Calculated properties

DFT-r2SCAN gives K2NpO4(O2) (space group C2/m, No. 12) a magnetic moment of 0.11 Bohr magnetons per atom.
DFT-r2SCAN predicts that Sc5Si2Te (space group I4/mcm, No. 140) has an EFG V_zz (Si) of 2.72 ×10²¹ V/m², a (V_xx − V_yy)/V_zz at the Si site of 0.33, an EFG V_zz (Te) of 6.54 ×10²¹ V/m² and a (V_xx − V_yy)/V_zz at the Te site of 0.00.
DFT-r2SCAN gives post-aragonite strontium carbonate an electron DOS mass m_de of 9.5 m0, an effective density of states in the conduction band at 300 K of 7.3e+20 cm^-3, an energy separation between the two lowest conduction bands of 0.00 eV, a hole mass of 1.8 m0, a hole DOS effective mass of 2.7 m0 and an effective density of states in the valence band at 300 K of 1.1e+20 cm^-3.
GW (G0W0 from r2SCAN) gives CA6 (CaAl12O19) (space group P63/mmc, No. 194) a computed energy gap of 7.78 eV.